double perovskite CaHe2ZrF6, (110) surface plane, 12.1 Å thick film
functional: r2SCAN+D3(BJ)-ATM
VBM depth below vacuum: 9.16 eV

Zr6CoSe2 (P31m), neutral Zr vacancy (14-fold site), 27-atom cell, from the pure elements
functional: PET-OMat-S (machine-learned potential)
energy of formation: 2.07 eV